First-principles data

Hg5S3Se2 (R3m) (+2% biaxial strain in the (0001) plane) was studied in PBEsol, where its energy relative to the unstrained cell equals 5.889 meV/atom and its mean in-plane stress, positive in tension equals 1.776 GPa.
ZrWMo2S8 (Pmm2) (+2% uniaxial strain along [100], other dimensions held) was studied in PBE+D3(BJ), where its energy relative to the unstrained cell equals 4.210 meV/atom and its uniaxial stress, positive in tension equals 3.759 GPa.
Within SevenNet-0+D3(BJ) (machine-learned potential), orthorhombic SiS2 (+2.4% biaxial strain in the (001) plane, other dimensions held) is found to have an energy relative to the unstrained cell of 2.102 meV/atom and a mean in-plane stress, positive in tension of 0.535 GPa.
Si6C5Ge (Cm) (-1.2% biaxial strain in the (001) plane) was studied in PET-OMAD-S (machine-learned potential), where its energy relative to the unstrained cell equals 4.399 meV/atom and its mean in-plane stress, positive in tension equals -5.114 GPa.